Calculated properties

Pd<sub>4</sub>B in No. 15 by r2SCAN => heat of formation -0.25 eV/atom
WRh<sub>2</sub>O<sub>6</sub> in No. 87 by r2SCAN => mass per unit volume 6.69 g/cm³, decomposition energy (negative if stable) 83 meV per atom, E<sub>coh</sub> 5.43 eV/atom
TiHg<sub>10</sub>Ge<sub>4</sub>Te<sub>20</sub> in No. 82 by r2SCAN+rVV10 => shear modulus of elasticity 15 GPa, elastic modulus 39 GPa
NbP in No. 109 by r2SCAN => net magnetic moment μ 0.00 μ_B/atom
VTa<sub>11</sub>La<sub>4</sub>O<sub>36</sub> in No. 1, element: O by r2SCAN => O vacancy formation energy E<sub>vac</sub> at the surface 1.65 eV
LuNaCs<sub>2</sub>H<sub>6</sub> in No. 225 by r2SCAN => mass per unit volume 4.09 g/cm³, E<sub>coh</sub> 2.47 eV/atom
ZrHf<sub>2</sub>LuC<sub>2</sub>N<sub>2</sub> in No. 51 by r2SCAN => heat of formation -1.56 eV/atom
AgAsSe<sub>2</sub> in No. 2 by r2SCAN+rVV10 => net magnetic moment μ 0.00 μ_B/atom
Sr8Bi12O25 in Pmm2 by r2SCANh => calculated bandgap energy 1.61 eV
Sc7Pd40Sn8Si in I4/mmm, no spin by r2SCAN => heat of formation -0.67 eV/atom
CaCu5-type Cu<sub>5</sub>Y by r2SCAN => K<sub>0</sub> 124 GPa
Pd<sub>7</sub>Te<sub>3</sub> in No. 12, (11-2) facet by the study of adsorption in BEEF-vdW (on RPBE's structures) => standard deviation of the hydrogen adsorption energy over the BEEF-vdW ensemble 0.12 eV, standard deviation of the oxygen adsorption energy over the BEEF-vdW ensemble 0.27 eV, Bayesian error estimate (BEEF-vdW) for the difference in hydrogen and oxygen adsorption energies 0.21 eV